According to r²SCAN+rVV10, the (210) face of Al2In2Pd7Pt (space group Pm) has a γ_surf of 1.65 J m-2.
According to r²SCAN, AsBFe (space group Cmcm) has a modulus of elasticity in shear of 22 GPa and a Young's modulus E of 55 GPa.